Q: What does r²SCAN give for Nb₃Mn₂Fe in #123?
A: The reflectance at a wavelength of 450 nm is 61 %, the reflectance at a wavelength of 550 nm is 62 %, the reflectance at a wavelength of 633 nm is 62 % and the reflectance at a wavelength of 650 nm is 62 %.

Q: What does r²SCAN give for Nd₅Pm₃N₈ in #166?
A: The volume is 16.9 Å³ per atom.

Q: What does r2SCAN + spin-orbit coupling give for Na₂MgZrS₄ in #10?
A: The r²SCAN bandgap including SOC is 1.42 eV.

Q: What does r2SCAN+rVV10 give for BaHfSe₃ in #15?
A: The energy offset between the first and second valence bands is 0.00 eV.

Task: estimate the r2SCAN+rVV10 result for (NH₄)₂Zn(H₂P₂O₇)₂·2H₂O in #2.
Answer: energy offset between the first and second valence bands 0.07 eV

Q: What does r²SCAN give for Pd₂AsO₆ in #136?
A: The reflectance at a wavelength of 450 nm is 30 %, the reflectance at a wavelength of 550 nm is 28 %, the reflectance at a wavelength of 633 nm is 24 % and the reflectance at a wavelength of 650 nm is 27 %.

Task: estimate the r²SCAN result for Sc4AgZn2Ga in R-3m.
Answer: electric field gradient (EFG) Vzz at silver nuclei 0.12 ×10²¹ V/m², Ag quadrupolar asymmetry parameter ηQ 0.00, electric field gradient (EFG) Vzz at zinc nuclei 0.29 ×10²¹ V/m², Zn quadrupolar asymmetry parameter ηQ 0.00, size of the Zn NMR quadrupolar coupling CQ 0.854 MHz and highest ν_NQR(Zn) 0.256 MHz

Task: estimate the r²SCAN result for Pd₂PtAl in #140.
Answer: reflectance at a wavelength of 450 nm 58 %, reflectance at a wavelength of 550 nm 63 %, reflectance at a wavelength of 633 nm 61 % and reflectance at a wavelength of 650 nm 62 %

Task: estimate the r²SCAN result for ordered Ba₀.₅Sr₂.₅Ga₂ in #12.
Answer: electron occupation of the 5p subshell per barium atom 5.9, normalized first moment of the occupied Ba 5p projected density of states about EF -13.99 eV, electron occupation of the 4s subshell per gallium atom 1.7, normalized first moment of the occupied Ga 4s projected density of states about EF -5.70 eV, electron occupation of the 4p subshell per gallium atom 3.0 and normalized first moment of the occupied Ga 4p projected density of states about EF -1.10 eV

Task: estimate the r²SCAN result for Ba₂GdO₃Br in #129.
Answer: electric field gradient (EFG) Vzz at gadolinium nuclei 24.0 ×10²¹ V/m², Gd quadrupolar asymmetry parameter ηQ 0.00, size of the Gd NMR quadrupolar coupling CQ 737 MHz, highest ν_NQR(Gd) 368 MHz, electric field gradient (EFG) Vzz at bromine nuclei 2.30 ×10²¹ V/m² and Br quadrupolar asymmetry parameter ηQ 0.00

Q: What does r²SCAN give for FePd₆Zn₂ in #136?
A: The Bader volume averaged over Fe sites is 10.1 Å³, the Bader volume averaged over Pd sites is 16.1 Å³ and the Bader volume averaged over Zn sites is 11.0 Å³.

Task: estimate the r²SCAN result for LaPdPtSi in #129.
Answer: reflectance at a wavelength of 450 nm 41 %, reflectance at a wavelength of 550 nm 45 %, reflectance at a wavelength of 633 nm 44 % and reflectance at a wavelength of 650 nm 43 %

Q: What does r²SCAN give for Sr₂Pd₃Bi in #166?
A: The mean Bader effective charge QB of Sr is 1.33 e, the mean Bader effective charge QB of Pd is -0.76 e and the mean Bader effective charge QB of Bi is -0.39 e.

Q: What does r²SCAN give for CaY₅Pd₆ in #71?
A: The electron occupation of the 4d subshell per yttrium atom is 2.0, the normalized first moment of the occupied Y 4d projected density of states about EF is -2.42 eV, the electron occupation of the 4d subshell per palladium atom is 9.3 and the normalized first moment of the occupied Pd 4d projected density of states about EF is -3.35 eV.

Task: estimate the r²SCAN result for Nb₂Fe₃Ir in #194.
Answer: ΔEf -0.21 eV per atom

Q: What does r²SCAN give for LaSc₂Pt₂ in #139?
A: The real part of the dielectric function at 633 nm is -4.2 and the ε″(633 nm) is 13.

Task: estimate the r²SCAN result for SrNi4As2 in Cmmm.
Answer: Sr 4d contribution to N(EF) in states per eV per Sr atom 0.30, Ni 3d contribution to N(EF) in states per eV per Ni atom 1.14, As 4s contribution to N(EF) in states per eV per As atom 0.030 and As 4p contribution to N(EF) in states per eV per As atom 0.52

Q: What does r2SCAN+U give for Bi₂CuO₄ in #139?
A: The electron occupation of the 2p subshell per oxygen atom is 5.0 and the O 2p-band center vs. VBM (occupied states) is -2.73 eV.

Task: estimate the r2SCAN + spin-orbit coupling result for C6H9N3S3 in P63/m.
Answer: magnitude of the valence-band spin splitting 0.00 meV, α (VB spin splitting) 0.00 eV Å, conduction-electron spin splitting 0.00 meV and spin-splitting parameter α of the conduction band 0.00 eV Å

Task: estimate the r²SCAN result for W₄Co₂C in #227.
Answer: incompressibility 325 GPa

Q: What does r²SCAN give for Ba₂AgAu₄Ge₃ in #115?
A: The bare Drude plasma energy is 4.06 eV, the lowest bare plasma energy over all polarisations is 3.04 eV, the lowest volume plasmon energy Ep is 11.49 eV, the fraction of incident sunlight absorbed by an opaque specimen is 42 %, the daylight transmittance of a 10 nm film is 23 % and the hyperbolic bandwidth is 0.00 eV.

Q: What does r²SCAN give for Sr₂Au₂Ge in #12?
A: The C11 is 79.5 GPa, the C12 is 33.4 GPa, the C13 is 36.8 GPa, the C22 is 97.3 GPa, the C23 is 34.1 GPa and the C33 is 68.4 GPa.

Task: estimate the r²SCAN result for Ti₅Si₂Bi in #140.
Answer: resistivity–mean free path product along the worst axis 24.8 ×10⁻¹⁶ Ω m²

Task: estimate the r²SCAN result for BaPd₂Zn₅ in #71.
Answer: shear modulus 18.6 GPa, E-modulus 49.4 GPa, Poisson coefficient 0.33, density ρ 7.25 g cm⁻³, hydrostatic bulk modulus 46.9 GPa and universal anisotropy factor AU 0.38